DFT results

Ga-I, +0.8% uniaxial strain parallel to [010] by PBEsol => maximum first-shell Ga–neighbour separation r_max 2.773 Å, average strain perpendicular to the loading direction -0.170 %
Mg3P in Pm-3m, #221 by rSCAN => E_f -0.15 eV per atom